Computed values

When orthorhombic ZnRhNb₁₄ (Cmmm) is calculated with r²SCAN, the resistivity–mean free path product along the worst axis is 14.0 ×10⁻¹⁶ Ω m².
When ZrFeSi (P4/nmm) is calculated with r²SCAN, the resistivity–mean free path product along the worst axis is 18.8 ×10⁻¹⁶ Ω m² and the spin polarization of the current is 38 %.
When rhombohedral Pd₆Ba₂GeB (R3̄m) is calculated with r²SCAN, the resistivity–mean free path product along the worst axis is 28.8 ×10⁻¹⁶ Ω m².
When rhombohedral GaZn₂CuY₄ (R3̄m) is calculated with r²SCAN, the resistivity–mean free path product along the worst axis is 14.7 ×10⁻¹⁶ Ω m².